DFT results

HISS run on a Si vacancy near the interface of SiO2 on relaxed Si0.75Ge0.25(001), 7.9 Å into the Si0.75Ge0.25 from interface 1, at a site bonded to 1 Ge + 3 Si (remark: one site in one model; one charge is only metastable; the same calculation in HSE06 missed its lab check) finished: E(+2/+1) − EV, with EV of Si0.75Ge0.25 = -0.20 eV